Computed values

Q: What does LAK give for BaSrTiMnSe6 in P3m1?
A: The atomic volume is 26.8 Å³ per atom.

Q: What does hybrid DFT (HSE06) give for the (110) surface of Cu3SbTe4 in Pmn21 (11.1 Å film)?
A: The work function Φ is 5.40 eV.

Q: What does MACE-MPA-0 (machine-learned potential) give for the (11-20) surface of dhcp FeH in P63/mmc (6.5 Å film)?
A: The surface energy σ is 2.06 J/m^2.

Q: What does DFT-PBEsol give for the V_{N}^{×} defect (site 3 of 8) in Ti3Mo4RuN8 in Cm (32-atom host supercell, chemical potentials taken from the elemental phases)?
A: The energy of formation is 2.47 eV.